Simulation summary

Crystal & Space group & Case & Theory & Result \\
\hline
tetragonal ordered Ge0.5Si0.5C & P-4m2 & - & PET-OMat-S+D3(BJ) (machine-learned potential) & volume per atom 11 Å³ per atom \\
trigonal GaSbBP3 & P3m1 & using the GaAlBP3 cell parameters & PBE+D3 & calculated VBM–CBM gap 0.0 eV \\